Computed values

r2SCAN+rVV10 run on monoclinic (P21/c) ZrO2 with Y on 12.5% of the cation sites and compensating vacancies on 3.12% of the O sites, clamped to the polar phase's (001) plane at +2% biaxial strain, in its own lowest orientation, one quasi-random Zr28Y4O62 cell finished: mean Born effective charge of Y = 3.94 e, mean Born effective charge of Zr = 5.22 e, mean Born effective charge of O = -2.61 e
r2SCAN+rVV10 run on Y-doped, O-deficient tetragonal Hf0.5Zr0.5O2 (P42/nmc) with Y on 6.25% of cation sites and compensating vacancies on 1.56% of O sites, film constrained in plane to the (111) net of the polar phase, biaxially strained by +1%, own lowest-energy orientation, alloy modeled by one Hf15Zr15Y2O63 SQS (remark: the tetragonal cell is distorted, and is tetragonal only on average) finished: mean Born effective charge of Y = 3.96 e, mean Born effective charge of Hf = 5.24 e, mean Born effective charge of Zr = 5.34 e, mean Born effective charge of O = -2.64 e
r2SCAN+rVV10 run on Y-doped m-HfO2 (P21/c), 6.25 cat% Y, with 1.56% compensating O vacancies, film constrained in plane to the (111) net of the polar phase, biaxially strained by +1%, own lowest-energy orientation, alloy modeled by one Hf30Y2O63 SQS finished: mean Born effective charge of Y = 3.97 e, mean Born effective charge of Hf = 5.13 e, mean Born effective charge of O = -2.57 e
r2SCAN+rVV10 run on monoclinic (P21/c) HfO2 with Y on 6.25% of the cation sites and Nb on 6.25% of the cation sites, clamped to the polar phase's (001) plane at +2% biaxial strain, in its own lowest orientation, one quasi-random Hf28Y2Nb2O64 cell finished: mean Born effective charge of Y = 3.96 e, mean Born effective charge of Hf = 5.16 e, mean Born effective charge of Nb = 6.17 e, mean Born effective charge of O = -2.58 e
r2SCAN+rVV10 run on monoclinic (P21/c) HfO2 with Y on 6.25% of the cation sites, Ti on 3.12% of the cation sites and compensating vacancies on 1.56% of the O sites, stress-free, one quasi-random Hf29Y2TiO63 cell finished: mean Born effective charge of Y = 3.95 e, mean Born effective charge of Hf = 5.12 e, mean Born effective charge of Ti = 4.61 e, mean Born effective charge of O = -2.55 e
r2SCAN+rVV10 run on Y-substituted ZrO2 in the tetragonal P42/nmc structure (6.25% of cation sites, filled layer by layer in adjacent planes normal to the polar phase's c axis) with charge-balancing vacancies on 1.56% of the O sublattice, Zr30Y2O63 supercell, cell shape and volume relaxed to zero stress finished: mean Born effective charge of Y = 4.01 e, mean Born effective charge of Zr = 5.42 e, mean Born effective charge of O = -2.71 e